Relaxed structures from a DFT study of these cases:
- a Si dangling bond (backed by three N) with As in place of the Si near the interface of Si3N4 on the polar faces of Al0.25Ga0.75N
- a Si dangling bond (backed by three N) near the interface of Si3N4 on the polar faces of Al0.25Ga0.75N

They can include metastable forms and reference structures, such as a clean host or a free molecule. Learned potentials proposed many of the starting structures, and made any amorphous part.

A periodic cell (Al20AsGa55H20N146Si49, charge -4), relaxed in r2SCAN:
291
Lattice="11.4786 0 0 -0.4415 11.4701 0 -0.3003 -0.2072 23.7841" pbc="T T T"
H 7.285 10.452 0.033
N 10.148 1.271 0.535
N 0.038 6.643 0.526
N 9.229 4.351 0.632
N 6.996 1.986 0.836
N 3.912 2.742 0.819
N 2.11 8.926 0.845
N 10.549 9.722 0.82
N 4.292 11.098 0.787
N 6.072 5.084 0.893
N 8.315 7.378 0.91
N 5.239 8.092 0.924
N 1.63 0.458 0.952
N 0.935 3.572 0.961
N 3.103 5.849 1.027
N 7.461 10.452 1.027
Al 0.392 1.731 1.341
Ga 8.746 2.494 1.259
Ga 7.855 5.544 1.343
Ga 10.135 7.881 1.315
Al 9.235 11.035 1.308
Ga 6.517 0.303 1.445
Ga 3.366 0.947 1.414
Ga 5.741 3.26 1.365
Ga 10.994 4.853 1.381
Al 4.786 6.31 1.438
Ga 1.778 7.073 1.381
Al 0.83 10.228 1.408
Ga 2.702 4.119 1.535
Ga 6.993 8.649 1.519
Ga 3.892 9.356 1.502
N 9.223 10.97 3.237
N 0.354 1.79 3.275
N 8.786 2.546 3.279
N 10.973 4.871 3.303
N 7.852 5.573 3.332
N 10.105 7.876 3.28
N 0.853 10.112 3.318
N 6.517 0.229 3.391
N 3.487 0.993 3.373
N 5.671 3.349 3.367
N 4.823 6.383 3.396
N 1.722 7.149 3.38
N 6.948 8.645 3.438
N 3.883 9.355 3.426
N 2.616 4.088 3.466
Ga 1.681 0.486 3.906
Ga 10.093 1.277 3.941
Ga 6.994 2.049 3.927
Ga 9.202 4.32 3.942
Al 6.1 5.097 3.934
Al 3.053 5.877 3.924
Ga 8.327 7.36 3.945
Ga 10.537 9.682 3.92
Ga 3.933 2.78 4.006
Ga 0.821 3.553 3.955
Ga -0.042 6.636 3.985
Al 5.215 8.118 4.009
Al 2.125 8.89 3.993
Ga 7.451 10.461 3.965
Ga 4.33 11.178 4.033
N 6.102 5.085 5.839
N 1.682 0.497 5.879
N 10.083 1.262 5.894
N 6.977 1.992 5.9
N 3.892 2.783 5.94
N 0.765 3.586 5.912
N 9.246 4.334 5.899
N 2.984 5.89 5.853
N -0.047 6.593 5.938
N 8.325 7.399 5.892
N 5.183 8.181 5.886
N 2.15 8.888 5.889
N 10.521 9.685 5.871
N 7.411 10.492 5.919
N 4.353 11.168 5.98
Al 6.532 0.254 6.53
Ga 0.372 1.779 6.546
Ga 8.744 2.534 6.514
Ga 5.666 3.3 6.535
Ga 2.563 4.088 6.519
Al 10.971 4.835 6.523
Ga 7.866 5.596 6.482
Ga 4.765 6.365 6.499
Al 1.705 7.134 6.493
Ga 10.096 7.909 6.528
Ga 6.967 8.68 6.5
Al 3.877 9.407 6.522
Ga 0.817 10.181 6.54
Ga 9.199 10.952 6.542
Ga 3.44 1.002 6.574
N 6.517 0.263 8.421
N 10.967 4.829 8.418
N 7.814 5.601 8.413
N 1.695 7.136 8.378
N 6.923 8.667 8.441
N 3.89 9.371 8.399
N 3.393 1.043 8.512
N 0.387 1.746 8.499
N 8.727 2.54 8.455
N 5.615 3.332 8.482
N 2.588 4.042 8.472
N 4.798 6.374 8.45
N 10.081 7.949 8.468
N 0.822 10.218 8.496
N 9.193 10.95 8.488
Ga 9.17 4.346 9.03
Al 6.079 5.094 9.027
Ga -0.065 6.641 9.031
Ga 8.289 7.403 9.021
Al 5.191 8.147 9.031
Ga 10.066 1.275 9.108
Ga 6.942 2.038 9.122
Al 3.879 2.791 9.138
Ga 0.824 3.548 9.133
Ga 2.997 5.848 9.086
Ga 2.132 8.9 9.119
Ga 7.397 10.457 9.085
Ga 4.279 11.187 9.091
Al 1.686 0.489 9.159
Ga 10.542 9.732 9.198
N 6.104 5.127 10.879
N 8.313 7.43 10.931
N 5.178 8.162 10.912
N 1.537 0.455 11.004
N 10.011 1.335 11.043
N 3.888 2.847 10.993
N 9.151 4.343 10.956
N 2.921 5.888 11.016
N -0.059 6.673 10.953
N 7.409 10.455 11.03
N 4.254 11.081 10.979
N 6.983 2.023 11.088
N 0.777 3.521 11.124
N 2.145 8.846 11.086
N 10.517 9.763 11.206
Ga 10.935 4.887 11.519
Ga 4.743 6.353 11.537
Ga 6.399 0.194 11.614
Al 0.313 1.716 11.632
Al 8.726 2.602 11.586
Ga 7.813 5.666 11.56
Ga 10.062 7.931 11.624
Ga 6.948 8.654 11.57
Al 3.898 9.36 11.612
Ga 5.621 3.35 11.669
Al 1.637 7.103 11.677
Ga 9.105 11.051 11.736
Ga 2.6 4.069 11.773
Ga 0.912 10.186 11.853
Ga 3.336 0.996 12.06
H 0.154 1.487 13.212
N 8.935 2.928 13.399
N 10.747 5.209 13.447
N 4.797 6.37 13.432
N 5.681 11.162 13.426
N 5.72 3.781 13.507
N 8.038 5.778 13.488
N 1.336 7.158 13.548
N 9.939 7.826 13.525
N 6.963 8.346 13.476
H 6.589 4.293 13.645
N 2.915 4.352 13.64
N 3.968 8.847 13.576
N 9.043 -0.051 13.779
H 4.706 1.914 13.829
N 1.43 9.812 13.836
H -0.054 4.539 13.851
Si 9.106 4.558 13.927
H 4.105 9.802 13.938
Si 8.341 7.413 14.027
Si 5.399 7.79 14.042
Si 4.531 4.835 14.12
Si -0.264 6.842 14.127
H 0.419 2.615 14.241
Si 2.314 8.371 14.307
H 9.368 10.958 14.322
Si 5.526 0.954 14.488
Si 8.76 1.671 14.539
Si 7.004 11.005 14.473
N 0.524 3.36 14.947
N 7.208 1.233 15.082
Si 2.162 3.872 15.073
Si 0.802 10.574 15.148
N 1.44 0.77 15.442
N 9.189 4.321 15.597
N 10.576 10.622 15.58
N 3.311 2.674 15.654
N 4.565 0.239 15.822
N 10.018 1.816 15.787
N 5.611 7.652 15.753
N 8.399 7.759 15.758
N 4.63 4.859 15.883
N -0.454 6.745 15.891
N 6.605 10.099 15.852
Si 10.598 3.428 15.965
N 2.726 8.061 15.989
Si -0.179 0.781 16.168
Si 2.98 1.126 16.151
H 9.027 5.094 16.227
N 1.908 5.221 16.233
Si 6.982 8.502 16.354
Si 4.522 3.324 16.699
Si 4.281 7.88 16.744
H 6.374 1.966 16.81
Si 9.721 7.486 16.818
N 1.188 9.983 16.793
Si 5.22 10.736 16.825
Si 3.409 5.352 17.041
Si 0.487 5.74 16.995
Si -0.463 10.159 17.19
N 5.633 2.284 17.436
N 11.091 4.117 17.435
N 4.191 9.48 17.447
Si 2.447 9.14 17.467
N 2.587 1.307 17.813
H 6.773 5.802 17.775
N 10.208 8.864 17.829
N -0.243 0.305 17.893
N 3.937 6.688 17.936
N 3.505 3.943 17.974
N 9.31 6.321 18.02
N 6.753 0.031 18.05
H 8.961 2.014 18.138
N 7.035 8.677 18.058
H 2.005 0.594 18.222
N 0.527 6.754 18.422
Si 2.8 2.687 18.809
Si 7.829 5.769 18.796
Si 7.291 10.289 18.776
Si 5.713 1.223 18.931
Si 10.154 3.901 18.865
N 9.43 2.097 19.052
N 8.479 4.265 19.244
N 2.03 8.859 19.213
Si 10.527 6.455 19.252
Si 10.329 0.588 19.351
N 8.921 10.604 19.401
Si 10.048 9.237 19.542
Si 6.462 8.027 19.623
Si 4.175 6.261 19.674
N 4.113 2.206 19.828
Si 1.521 7.288 19.789
N 4.451 11.246 19.801
N 1.482 3.038 19.89
N 11.028 4.915 19.932
N 6.51 2.313 20.035
N 5.227 5.004 19.968
N 2.471 5.894 20.084
N 4.827 7.896 20.12
Si 8.057 2.88 20.169
N 7.458 6.762 20.163
N 9.865 7.708 20.212
N 6.622 9.657 20.223
N 2.143 0.343 20.423
Si 5.177 3.439 20.53
Si 1.238 4.665 20.503
N -0.082 9.909 20.468
Si 1.69 10.076 20.481
Si 3.813 0.719 20.657
Si 4.731 9.646 20.68
N 10.953 1.034 20.955
Si 1.145 1.642 20.964
H -0.458 10.692 21.014
Si 8.661 7.234 21.359
N 0.661 7.386 21.42
H 0.097 8.231 21.401
N 3.075 9.819 21.598
N 8.468 2.829 21.794
Si 7.252 9.977 21.82
N 8.392 0.122 22.066
N 4.67 3.556 22.18
N 0.963 4.896 22.225
N 9.576 5.863 22.168
N 8.179 8.604 22.22
H 7.568 0.682 22.31
N 4.16 0.906 22.318
Si 9.685 1.499 22.307
N 5.496 10.039 22.291
N 1.85 2.297 22.422
Si -0.129 6.203 22.498
N 10.626 3.035 22.599
Si 9.26 4.139 22.638
As 5.644 5.208 22.631
Si 4.045 10.783 22.82
Si 3.593 2.424 22.867
Si 0.707 3.41 23.023
H 1.9 8.701 23.608
H 10.197 9.497 23.58
H 7.957 7.376 23.684
H 4.95 7.889 23.683

A periodic cell (Al20AsGa55H20N146Si49, charge -2), relaxed in r2SCAN:
291
Lattice="11.4786 0 0 -0.4415 11.4701 0 -0.3003 -0.2072 23.7841" pbc="T T T"
H 8.217 7.373 0.01
H 7.321 10.341 0.028
N 10.208 1.2 0.463
N 0.082 6.648 0.558
N 9.204 4.432 0.682
N 6.995 2.021 0.78
N 3.806 2.714 0.788
N 6.137 5.148 0.797
N 10.597 9.71 0.837
N 4.313 11.097 0.788
N 0.744 3.541 0.854
N 5.265 8.084 0.925
N 2.146 8.921 0.864
N 1.66 0.429 1.014
N 3.11 5.841 1.021
N 8.38 7.43 1.028
N 7.483 10.46 1.017
Ga 8.748 2.537 1.21
Ga 5.684 3.303 1.202
Al 0.416 1.696 1.342
Ga 10.192 7.888 1.349
Al 9.268 10.987 1.314
Ga 6.542 0.32 1.396
Ga 3.391 0.925 1.444
Ga 2.594 4.11 1.421
Ga 10.966 4.897 1.405
Al 4.794 6.295 1.44
Ga 1.805 7.077 1.398
Al 0.863 10.204 1.435
Ga 7.862 5.607 1.451
Ga 7.018 8.661 1.549
Ga 3.923 9.356 1.513
N 8.805 2.538 3.243
N 9.245 10.956 3.24
N 0.363 1.776 3.274
N 5.669 3.362 3.286
N 10.984 4.87 3.326
N 10.138 7.871 3.325
N 0.877 10.092 3.348
N 6.54 0.232 3.361
N 3.512 0.979 3.397
N 2.587 4.071 3.394
N 7.862 5.569 3.408
N 4.842 6.365 3.387
N 1.747 7.141 3.4
N 3.911 9.345 3.441
N 6.963 8.643 3.469
Ga 1.699 0.472 3.897
Ga 10.103 1.266 3.932
Ga 6.991 2.06 3.869
Ga 3.936 2.789 3.95
Ga 9.22 4.305 3.949
Al 6.107 5.077 3.938
Al 3.062 5.847 3.891
Ga 10.563 9.672 3.941
Ga 0.822 3.538 3.952
Ga -0.015 6.628 4.005
Ga 8.355 7.365 3.97
Al 5.234 8.1 4.018
Al 2.153 8.877 4.01
Ga 7.466 10.464 3.96
Ga 4.363 11.17 4.029
N 6.117 5.057 5.846
N 3.009 5.859 5.843
N 1.704 0.477 5.889
N 10.105 1.243 5.895
N 6.994 1.978 5.878
N 3.91 2.769 5.915
N 0.787 3.559 5.92
N 9.268 4.311 5.911
N 8.35 7.382 5.922
N 5.204 8.148 5.904
N 2.176 8.869 5.914
N 10.547 9.671 5.898
N 7.433 10.477 5.923
N -0.019 6.571 5.962
N 4.381 11.146 5.989
Al 6.558 0.237 6.517
Ga 3.464 0.986 6.544
Ga 0.395 1.753 6.546
Ga 8.763 2.513 6.497
Ga 5.681 3.276 6.513
Ga 2.584 4.066 6.504
Al 10.994 4.813 6.521
Ga 7.883 5.573 6.479
Ga 4.785 6.33 6.5
Al 1.735 7.107 6.489
Ga 10.124 7.889 6.534
Ga 6.99 8.662 6.498
Al 3.906 9.383 6.523
Ga 0.843 10.165 6.547
Ga 9.219 10.934 6.54
N 6.544 0.228 8.429
N 8.76 2.51 8.449
N 10.999 4.798 8.421
N 7.832 5.564 8.427
N 1.734 7.105 8.384
N 6.952 8.637 8.45
N 3.929 9.34 8.416
N 3.428 1.012 8.519
N 0.422 1.709 8.526
N 5.637 3.294 8.483
N 2.618 4.015 8.477
N 4.835 6.325 8.471
N 10.114 7.921 8.481
N 0.853 10.2 8.526
N 9.217 10.923 8.497
Ga 9.203 4.32 9.02
Al 6.113 5.041 9.041
Ga -0.032 6.611 9.025
Ga 8.32 7.367 9.011
Al 5.228 8.099 9.024
Ga 10.091 1.245 9.102
Ga 6.984 2.009 9.085
Al 3.905 2.766 9.092
Ga 0.849 3.524 9.125
Ga 3.029 5.822 9.082
Ga 2.161 8.866 9.111
Ga 7.431 10.418 9.082
Ga 4.315 11.147 9.058
Al 1.724 0.462 9.162
Ga 10.565 9.701 9.192
N 9.194 4.315 10.946
N 6.13 5.004 10.938
N 8.344 7.383 10.923
N 5.212 8.092 10.913
N 10.067 1.297 11.049
N 3.904 2.769 10.994
N 2.965 5.845 11.032
N -0.018 6.644 10.95
N 7.429 10.414 11.046
N 4.264 11.053 11
N 1.686 0.455 11.086
N 7.038 1.984 11.059
N 0.818 3.497 11.127
N 2.181 8.807 11.081
N 10.558 9.756 11.215
Ga 10.966 4.867 11.526
Ga 6.463 0.171 11.594
Al 0.352 1.707 11.645
Al 8.786 2.581 11.572
Ga 5.669 3.232 11.63
Ga 7.861 5.622 11.583
Ga 4.784 6.276 11.55
Ga 10.097 7.901 11.611
Ga 6.984 8.597 11.566
Al 3.929 9.271 11.608
Ga 3.473 0.971 11.705
Al 1.667 7.071 11.678
Ga 2.603 4.06 11.778
Ga 9.129 11.028 11.761
Ga 0.945 10.118 11.873
H 0.224 1.502 13.219
H 3.682 1.115 13.278
N 6.087 0.007 13.423
N 8.938 2.938 13.377
N 5.002 6.111 13.445
N 10.786 5.193 13.451
N 8.068 5.762 13.5
N 1.382 7.14 13.547
N 9.982 7.808 13.503
N 6.975 8.276 13.451
N 2.94 4.281 13.648
N 4.05 8.69 13.554
N 5.569 3.142 13.722
N 9.016 -0.016 13.796
N 1.565 9.815 13.812
H 6.54 3.397 13.94
H -0.026 4.524 13.874
Si 9.142 4.557 13.936
Si 8.386 7.407 14.022
Si 5.481 7.617 14.048
H 4.246 9.621 13.96
Si -0.224 6.83 14.129
Si 4.541 4.66 14.206
H 0.441 2.635 14.287
Si 2.374 8.327 14.322
H 9.316 10.96 14.352
Si 5.607 1.34 14.464
Si 6.949 11.173 14.491
Si 8.838 1.712 14.556
N 0.544 3.38 14.989
N 7.264 1.379 15.137
Si 2.164 3.894 15.116
Si 0.875 10.576 15.109
N 1.507 0.779 15.351
N 10.649 10.621 15.525
N 9.197 4.299 15.6
N 10.098 1.818 15.745
N 3.364 2.727 15.68
N 8.446 7.835 15.73
N 4.648 0.458 15.759
N 5.674 7.651 15.753
N 6.581 10.173 15.797
N 4.684 4.841 15.928
N -0.404 6.768 15.875
Si 10.613 3.437 16.027
N 2.789 8.019 16.001
Si -0.114 0.78 16.131
Si 3.007 1.166 16.114
H 9.021 5.075 16.225
N 1.933 5.243 16.241
Si 7.019 8.581 16.315
N 1.255 9.986 16.743
Si 4.545 3.343 16.814
Si 9.786 7.551 16.777
Si 4.353 7.906 16.755
Si 5.25 10.863 16.799
H 6.486 2.113 16.957
Si 0.484 5.728 17.017
Si 3.423 5.378 17.061
Si -0.396 10.169 17.154
N 4.215 9.561 17.36
N 11.072 4.18 17.466
Si 2.49 9.148 17.458
N 5.718 2.404 17.559
N 2.541 1.321 17.744
H 6.803 6.058 17.729
N -0.166 0.292 17.848
N 10.27 8.892 17.8
N 3.473 3.97 18.025
N 9.393 6.398 17.968
N 4.042 6.681 17.957
N 7.044 8.764 18.019
N 6.75 0.125 18.059
H 1.972 0.593 18.146
N 0.59 6.727 18.443
H 8.649 2.141 18.648
Si 7.916 5.965 18.689
Si 2.735 2.662 18.782
Si 7.299 10.372 18.751
N 9.623 2.184 18.931
Si 10.036 3.866 18.905
Si 5.732 1.327 19.054
N 8.333 4.386 19.174
N 2.097 8.828 19.188
Si 10.315 0.657 19.254
Si 10.569 6.466 19.266
N 8.934 10.654 19.325
Si 10.065 9.263 19.512
Si 6.497 8.108 19.593
N 4.065 2.12 19.735
Si 4.294 6.213 19.697
Si 1.61 7.239 19.784
N 4.479 11.255 19.838
N 1.444 2.974 19.895
N 10.97 4.911 19.933
N 5.424 4.826 19.953
N 2.565 5.835 20.108
N 7.501 6.858 20.132
N 4.888 7.88 20.135
N 9.888 7.735 20.193
N 6.622 9.73 20.197
N 6.408 2.406 20.306
Si 7.076 3.969 20.288
N 2.119 0.289 20.355
N -0.056 9.867 20.441
Si 1.206 4.611 20.506
Si 1.698 10.026 20.453
Si 3.764 0.673 20.64
Si 4.822 3.358 20.704
Si 4.746 9.67 20.691
Si 1.079 1.538 20.918
N 10.934 0.912 20.952
H -0.418 10.679 20.955
N 0.727 7.343 21.401
Si 8.688 7.371 21.4
H 0.157 8.188 21.358
N 3.084 9.791 21.587
Si 7.251 10.107 21.781
N 7.453 4.308 21.944
N 8.33 0.309 21.991
N 3.918 3.634 22.035
H 7.513 0.918 22.107
N 0.8 4.786 22.207
N 9.623 6.048 22.24
N 8.291 8.836 22.165
N 3.999 0.893 22.324
N 5.504 10.105 22.287
Si 9.78 1.26 22.357
N 10.093 3.028 22.379
N 1.476 2.125 22.471
Si -0.113 6.223 22.511
Si 8.983 4.433 22.674
As 6.273 5.667 22.698
Si 3.259 2.368 22.841
Si 4.014 10.795 22.816
Si 0.318 3.312 22.907
H 1.927 8.698 23.626
H 10.23 9.47 23.596
H 4.994 7.96 23.689

A periodic cell (Al20AsGa55H20N146Si49, charge -1, net moment 1 μB), relaxed in r2SCAN:
291
Lattice="11.4786 0 0 -0.4415 11.4701 0 -0.3003 -0.2072 23.7841" pbc="T T T"
H 7.281 10.353 0.026
N 10.203 1.203 0.466
N 0.065 6.644 0.55
N 9.194 4.431 0.679
N 6.993 2.006 0.769
N 3.807 2.71 0.803
N 6.124 5.119 0.782
N 10.579 9.699 0.83
N 4.306 11.092 0.787
N 0.742 3.537 0.85
N 5.251 8.073 0.922
N 2.135 8.914 0.856
N 1.648 0.422 0.994
N 3.109 5.833 0.991
N 8.341 7.406 0.96
N 7.474 10.449 1.012
Ga 8.743 2.523 1.22
Al 0.412 1.691 1.348
Ga 5.678 3.26 1.253
Ga 10.169 7.877 1.34
Al 9.258 10.984 1.312
Ga 6.534 0.309 1.41
Ga 3.376 0.912 1.446
Ga 2.588 4.109 1.431
Ga 10.964 4.891 1.407
Ga 1.798 7.069 1.39
Al 0.85 10.198 1.43
Ga 7.862 5.599 1.463
Al 4.775 6.296 1.465
Ga 7.001 8.655 1.545
Ga 3.909 9.351 1.512
N 8.797 2.533 3.241
N 9.236 10.952 3.234
N 0.359 1.77 3.273
N 5.664 3.353 3.294
N 10.974 4.864 3.321
N 10.118 7.861 3.306
N 0.868 10.086 3.341
N 6.532 0.227 3.364
N 3.501 0.971 3.394
N 2.581 4.07 3.395
N 7.847 5.566 3.391
N 4.834 6.355 3.387
N 1.74 7.133 3.389
N 3.903 9.338 3.436
N 6.957 8.633 3.458
Ga 1.691 0.463 3.907
Ga 10.099 1.26 3.935
Ga 6.989 2.048 3.889
Al 3.049 5.842 3.91
Ga 10.553 9.666 3.936
Ga 3.923 2.78 3.959
Ga 0.815 3.532 3.958
Ga 9.213 4.298 3.952
Al 6.097 5.069 3.953
Ga -0.025 6.624 4
Ga 8.344 7.362 3.979
Al 5.226 8.097 4.02
Al 2.144 8.871 4.008
Ga 7.46 10.457 3.963
Ga 4.353 11.164 4.033
N 6.112 5.053 5.849
N 3.004 5.855 5.846
N 1.698 0.473 5.89
N 10.1 1.239 5.892
N 6.989 1.974 5.881
N 3.904 2.765 5.915
N 0.781 3.556 5.919
N 9.26 4.31 5.905
N 8.342 7.375 5.919
N 5.199 8.144 5.9
N 2.17 8.865 5.909
N 10.54 9.665 5.889
N 7.427 10.471 5.92
N -0.026 6.569 5.953
N 4.375 11.142 5.987
Al 6.553 0.231 6.521
Ga 8.76 2.51 6.503
Ga 5.675 3.271 6.522
Ga 2.578 4.061 6.511
Al 10.989 4.811 6.522
Ga 7.878 5.568 6.488
Ga 4.78 6.328 6.508
Al 1.728 7.105 6.492
Ga 10.119 7.886 6.536
Ga 6.984 8.659 6.504
Al 3.9 9.379 6.525
Ga 0.837 10.16 6.549
Ga 9.214 10.929 6.541
Ga 3.459 0.98 6.551
Ga 0.389 1.75 6.551
N 6.541 0.225 8.429
N 8.758 2.509 8.449
N 10.995 4.797 8.419
N 7.829 5.561 8.429
N 1.73 7.103 8.383
N 6.949 8.635 8.45
N 3.926 9.338 8.415
N 3.425 1.01 8.52
N 0.42 1.707 8.526
N 5.634 3.291 8.485
N 2.615 4.013 8.478
N 4.832 6.323 8.473
N 10.11 7.919 8.478
N 0.849 10.198 8.524
N 9.215 10.921 8.494
Ga 9.201 4.318 9.023
Al 6.11 5.039 9.045
Ga -0.035 6.609 9.027
Ga 8.318 7.366 9.014
Al 5.226 8.098 9.027
Ga 10.089 1.243 9.105
Ga 6.982 2.006 9.088
Al 3.902 2.764 9.097
Ga 0.846 3.523 9.127
Ga 3.025 5.82 9.085
Ga 2.157 8.864 9.112
Ga 7.429 10.417 9.083
Ga 4.313 11.144 9.061
Al 1.721 0.461 9.164
Ga 10.562 9.7 9.192
N 9.194 4.316 10.947
N 6.13 5.004 10.94
N -0.018 6.645 10.95
N 8.344 7.383 10.924
N 5.212 8.092 10.914
N 10.067 1.298 11.049
N 3.904 2.768 10.997
N 2.965 5.845 11.033
N 7.43 10.414 11.046
N 4.264 11.053 11.003
N 1.686 0.455 11.087
N 7.039 1.983 11.06
N 0.819 3.497 11.127
N 2.181 8.807 11.079
N 10.558 9.757 11.213
Ga 10.966 4.868 11.525
Ga 6.464 0.171 11.595
Al 0.351 1.708 11.647
Al 8.786 2.581 11.573
Ga 5.669 3.232 11.63
Ga 7.861 5.622 11.583
Ga 4.784 6.277 11.551
Ga 10.098 7.902 11.609
Ga 6.984 8.599 11.566
Al 3.929 9.271 11.608
Ga 3.473 0.972 11.708
Al 1.669 7.072 11.676
Ga 2.604 4.06 11.778
Ga 9.129 11.028 11.76
Ga 0.945 10.118 11.869
H 0.222 1.505 13.222
H 3.692 1.119 13.282
N 6.092 0.009 13.425
N 8.941 2.942 13.378
N 10.789 5.196 13.45
N 5.006 6.114 13.446
N 8.071 5.766 13.5
N 1.388 7.143 13.546
N 9.987 7.812 13.502
N 6.979 8.282 13.452
N 2.949 4.28 13.649
N 4.055 8.693 13.555
N 5.576 3.144 13.723
N 9.02 -0.011 13.797
N 1.572 9.82 13.809
H 6.548 3.398 13.937
H -0.021 4.528 13.87
Si 9.145 4.561 13.935
Si 8.39 7.411 14.017
Si 5.486 7.621 14.045
H 4.252 9.625 13.956
Si -0.218 6.833 14.121
Si 4.551 4.662 14.204
H 0.447 2.643 14.286
Si 2.379 8.332 14.318
H 9.321 10.965 14.35
Si 5.614 1.344 14.462
Si 6.955 11.177 14.491
Si 8.841 1.716 14.557
N 0.552 3.384 14.991
N 7.268 1.383 15.141
Si 2.173 3.896 15.115
Si 0.887 10.588 15.103
N 1.518 0.791 15.352
N 10.66 10.633 15.518
N 9.203 4.307 15.6
N 10.101 1.826 15.75
N 3.374 2.735 15.692
N 8.453 7.841 15.726
N 4.657 0.467 15.766
N 5.681 7.656 15.753
N 6.59 10.181 15.802
N 4.699 4.846 15.929
N -0.393 6.773 15.87
Si 10.62 3.444 16.023
N 2.796 8.027 16.003
Si -0.105 0.791 16.125
Si 3.017 1.173 16.118
H 9.035 5.091 16.217
N 1.946 5.244 16.243
Si 7.026 8.587 16.31
N 1.266 10 16.74
Si 4.558 3.35 16.817
Si 9.796 7.559 16.762
Si 4.361 7.919 16.751
Si 5.259 10.871 16.799
H 6.489 2.109 16.96
Si 0.496 5.734 17.008
Si 3.437 5.384 17.055
Si -0.386 10.179 17.142
N 4.224 9.569 17.367
N 11.079 4.187 17.465
Si 2.497 9.157 17.452
N 5.729 2.41 17.57
H 6.81 6.047 17.713
N -0.161 0.297 17.846
N 2.552 1.333 17.751
N 10.283 8.899 17.788
N 3.5 3.986 18.04
N 9.402 6.405 17.957
N 4.051 6.688 17.954
N 7.052 8.767 18.018
N 6.766 0.132 18.065
H 1.976 0.607 18.151
N 0.603 6.732 18.438
H 8.684 2.139 18.573
Si 7.927 5.97 18.67
Si 2.74 2.678 18.779
Si 7.312 10.374 18.751
N 9.63 2.19 18.943
Si 10.05 3.87 18.901
Si 5.754 1.329 19.056
N 8.346 4.399 19.186
Si 10.58 6.473 19.244
N 2.102 8.836 19.188
Si 10.326 0.663 19.253
N 8.945 10.656 19.334
Si 10.086 9.278 19.491
Si 6.5 8.111 19.585
Si 4.284 6.235 19.682
N 4.057 2.138 19.755
Si 1.611 7.25 19.784
N 4.496 11.274 19.843
N 1.448 2.991 19.893
N 10.97 4.925 19.931
N 5.434 4.865 20.014
N 2.568 5.846 20.117
N 7.51 6.858 20.116
N 4.894 7.883 20.142
N 9.909 7.747 20.172
N 6.63 9.729 20.196
N 6.412 2.436 20.307
Si 7.095 3.989 20.291
N 2.127 0.298 20.356
N -0.048 9.874 20.443
Si 1.704 10.035 20.448
Si 1.197 4.625 20.498
Si 3.77 0.679 20.644
Si 4.841 3.355 20.698
Si 4.753 9.68 20.688
Si 1.092 1.55 20.916
N 10.946 0.921 20.957
H -0.409 10.689 20.953
Si 8.71 7.373 21.342
N 0.72 7.349 21.406
H 0.162 8.202 21.364
N 3.093 9.805 21.579
Si 7.247 10.081 21.786
N 8.346 0.275 22.012
N 7.435 4.322 21.981
N 4.015 3.646 22.088
H 7.531 0.857 22.241
N 0.789 4.797 22.202
N 9.59 6.042 22.23
N 8.24 8.765 22.181
N 4.01 0.902 22.327
N 5.508 10.103 22.29
Si 9.788 1.249 22.36
N 10.094 3.026 22.377
N 1.51 2.155 22.459
Si -0.128 6.23 22.508
Si 8.996 4.415 22.681
As 6.037 5.441 22.693
Si 4.017 10.799 22.817
Si 3.287 2.374 22.859
Si 0.33 3.32 22.906
H 1.916 8.692 23.618
H 10.228 9.463 23.589
H 7.961 7.309 23.729
H 4.981 7.95 23.687
